First-principles data

[r²SCAN] LaTiClF6 (Pnma): G-modulus = 30 GPa, Young's modulus = 77 GPa
[r²SCAN] Pb2InTe2I (Cmcm): volumetric mass density = 6.95 g/cm^3, energy relative to the most stable decomposition products = 52 meV per atom, energy of cohesion = 2.78 eV per atom
[HSE] lead metastannate (R-3): minimum vertical separation between the two lowest conduction bands near the CBM (HSE06, up to 5 eV) = 0.41 eV
[r²SCAN] K2ZnH4 (Pnma), (111) surface: γ_surf = 0.30 J m⁻²
[r2SCAN+rVV10] (001)-oriented SnSiO2F4 surface (P-1): ionization potential (semilocal DFT) = 10.48 eV, electron affinity (semilocal DFT) = 6.35 eV
[r²SCAN] Y12Co35AgB24 (Cmmm): formation energy = -0.37 eV per atom
[r²SCAN] MgZn5O6 (C2/m): volumetric mass density = 6.41 g/cm^3, energy relative to the most stable decomposition products = 84 meV per atom, energy of cohesion = 3.95 eV per atom
[r²SCAN] Mg2Sn3O8 (P63mc), (10-12) surface (remark: may be polar): γ_surf = 1.35 J m⁻²
[evGW0] Rb6Mg5Br2Cl14 (I4mm): computed E_g = 7.19 eV
[r2SCAN+rVV10] TlCaAl3Si5O16 (P-1): elongation of the equilibrium crystal shape = 1.15, flatness of the minimum-surface-energy crystal shape = 1.14, proportion of the equilibrium particle surface occupied by the dominant facet type = 21 %, weighted surface energy γ̄ (Wulff shape) = 1.23 J m⁻², nanoparticle formation energy (size 5 nm) = -2.927 eV per atom, sphericity (Wulff construction) = 0.91
[HSE] Pb2GaNbO6 (R3): computed minimum direct band gap = 3.99 eV, computed energy gap including spin-orbit interaction = 3.55 eV
[r2SCAN+U] Co2ScAl3O8 (P4332), neutral O vacancy, O-rich: defect formation energy = 6.70 eV
[HSE] Ca3PN (Pnma): computed E_g = 2.10 eV
[r²SCAN] MgSc2SnO6 (R-3): net magnetic moment μ = 0.00 μB/atom
[r2SCAN+rVV10] (111)-oriented Sr4SiP4 surface (P-43n) (remark: may be polar): γ_surf = 1.17 J m⁻²
[r2SCAN+rVV10] K2ZnZrSe4 (Cm): computed minimum direct band gap = 0.92 eV